We ran DFT (PBEsol) on HfTiCN (space group P3m1) and found that its electronic density of states near the Fermi level (within about 0.2 eV) is 0.398 states/eV per atom, its average Fermi velocity is 4.075 10⁵ m/s, its G_VRH is 153.8 GPa, its E_Hill is 384.9 GPa, its elastic modulus C11 is 496.9 GPa and its elastic modulus C12 is 151.4 GPa.
We ran HSE06@PBE on K7LiS4 (space group P-43m) and found that its theoretical electronic band gap is 3.34 eV.